Calculated properties

Ba3Zr2HfO9 (space group P-3m1), In substituting for Ba (site 2 of 2), 1 in 6 / MS2 (remark: doubtful) / M$_{tot}$ per cell: 0.125 μ_B / largest atomic spin magnetic moment: 0.057 μ_B
ZrSi$_{2}$N$_{4}$ (space group Pm), O$_{\mathrm{N}}$ (site 3 of 8), x_O = 12.5% / r²SCAN+rVV10 (remark: doubtful) / M$_{tot}$ per cell: 0.250 μ_B / largest atomic spin magnetic moment: 0.040 μ_B
low cristobalite (silica), Ga$_{\mathrm{Si}}$, site fraction 1/8 / LDA / M$_{tot}$ per cell: 1 μ_B / largest atomic spin magnetic moment: 0.156 μ_B
ordered AlP$_{0.5}$As$_{0.5}$ (space group R3m), neutral Va$_{\mathrm{Al}}$ (next to 1 As and 3 P), in-plane biaxial strain of -1%, (0001) orientation (pseudocubic {111}), 28-atom simulation cell / rSCAN (remark: doubtful: the moment doesn't fit the electron count, so bands are partly filled on this k-mesh) / M$_{tot}$ per cell: 2.513 μ_B / largest atomic spin magnetic moment: 0.185 μ_B
sodium telluride (space group Fm-3m), neutral Va$_{\mathrm{Na}}$, cell size N$_{atoms}$ = 24 / r2SCAN / M$_{tot}$ per cell: 1 μ_B / largest atomic spin magnetic moment: 0.117 μ_B
Pb$_{2}$HfTiO$_{6}$ (space group Pmm2), Cl$_{\mathrm{O}}$ (next to 1 Hf and 1 Ti), x_Cl = 16.7% / BLYP (remark: doubtful) / M$_{tot}$ per cell: 0.944 μ_B / largest atomic spin magnetic moment: 0.642 μ_B
6H-zinc sulphide (space group P6$_{3}$mc), Cl$_{\mathrm{S}}$ (site 2 of 3), x_Cl = 16.7% / r2SCAN (remark: doubtful) / M$_{tot}$ per cell: 0.225 μ_B / largest atomic spin magnetic moment: 0.045 μ_B
ordered Hf$_{0.75}$Zr$_{0.25}$O$_{2}$ (space group P2/m), neutral Va$_{\mathrm{Hf}}$ (site 2 of 2), cell size N$_{atoms}$ = 24 / r2SCAN / M$_{tot}$ per cell: 4 μ_B / largest atomic spin magnetic moment: 0.648 μ_B
InGaAl2Sb4 (space group #25), neutral missing Sb atom (next to 2 Al and 2 In), calculated in a cell of 32 atoms / PBEsol (remark: doubtful: the moment doesn't fit the electron count, so bands are partly filled on this k-mesh) / M$_{tot}$ per cell: 0.849 μ_B / largest atomic spin magnetic moment: 0.050 μ_B
ilmenite-type MnNiO$_{3}$, neutral Va$_{\mathrm{Ni}}$, cell size N$_{atoms}$ = 40 / r²SCAN+rVV10 / M$_{tot}$ per cell: 7.999 μ_B / largest atomic spin magnetic moment: 2.703 μ_B
Ba$_{3}$HfTi$_{2}$O$_{9}$ (space group Pmm2), neutral Va$_{\mathrm{O}}$ (site 3 of 6), cell size N$_{atoms}$ = 30 / r2SCAN (remark: doubtful: the moment doesn't fit the electron count, so bands are partly filled on this k-mesh) / M$_{tot}$ per cell: 1.875 μ_B / largest atomic spin magnetic moment: 0.344 μ_B
In$_{2}$Al$_{3}$As$_{4}$Sb (space group Cm), Te$_{\mathrm{As}}$ (site 4 of 4), site fraction 1/12 / r²SCAN+rVV10 (remark: doubtful) / M$_{tot}$ per cell: 0.333 μ_B / largest atomic spin magnetic moment: 0.014 μ_B
wurtzite-stannite copper cadmium germanium sulfide, Br$_{\mathrm{S}}$ (site 2 of 3), x_Br = 12.5% / HSEsol (remark: doubtful) / M$_{tot}$ per cell: 0.250 μ_B / largest atomic spin magnetic moment: 0.057 μ_B
alpha-beryllium bromide, neutral Va$_{\mathrm{Br}}$, cell size N$_{atoms}$ = 30 / r2SCAN / M$_{tot}$ per cell: 1 μ_B / largest atomic spin magnetic moment: 0.168 μ_B
ZrTiO4 (space group Pmma), neutral O interstitial, 48-atom cell / PBEsol / M$_{tot}$ per cell: 2 μ_B / largest atomic spin magnetic moment: 1.067 μ_B
In$_{3}$GaTe$_{2}$Se$_{2}$ (space group P3m1), Ge$_{\mathrm{In}}$ (next to 1 In and 3 Te), site fraction 1/12 / PBE+D3(BJ) (remark: doubtful: the moment doesn't fit the electron count, so bands are partly filled on this k-mesh) / M$_{tot}$ per cell: 0.665 μ_B / largest atomic spin magnetic moment: 0.071 μ_B